Simulation summary

We ran r2SCAN+rVV10 on cubic TaN(100)/Ba3P4(100) and found that its interfacial dipole is 0.30 eV.